| compound | space group | method | result |
|---|---|---|---|
| CrNiPt14 | P4/mmm | r2SCAN | mean Bader basin volume (Cr) 9.2 Å³; mean Bader basin volume (Ni) 9.9 Å³; mean Bader basin volume (Pt) 15.7 Å³ |
| LiAu3 | Pm-3m | r2SCAN | mean Bader basin volume (Li) 3.3 Å³; mean Bader basin volume (Au) 20.6 Å³ |